First-principles data

When a Ni-on-Zn substitution in Zn$_{3}$SeS$_{2}$ [Cc] (site at 0.02 0.41 0.01, multiplicity 4, Wyckoff letter a) is calculated with r²SCAN with HSE06 band edges, the unpaired electron number in the q = +1 state is 3, the unpaired electron number in the q = 0 state is 2 and the unpaired electron number in the q = -1 state is 1. When an O vacancy defect in AlGeO$_{3}$ [P-31m] is calculated with r²SCAN with HSE06 band edges, the unpaired electron number in the q = +2 state is 0.00, the unpaired electron number in the q = +1 state is 1 and the unpaired electron number in the q = 0 state is 0.00. When a N antisite on the O site in Sm$_{2}$O$_{2}$(CN$_{2}$) [P-3m1] is calculated with r²SCAN with HSE06 band edges, the unpaired electron number in the q = +3 state is 2, the unpaired electron number in the q = +2 state is 1, the unpaired electron number in the q = +1 state is 0.00, the unpaired electron number in the q = 0 state is 1 and the unpaired electron number in the q = -1 state is 0.00. When an O-on-P substitution in calcium indium phosphide (CaIn$_{2}$P$_{2}$) [P6$_{3}$/mmc] is calculated with r²SCAN with HSE06 band edges, the unpaired electron number in the q = +1 state is 0.00, the unpaired electron number in the q = -1 state is 0.00, the unpaired electron number in the q = -2 state is 1 and the unpaired electron number in the q = -3 state is 0.00.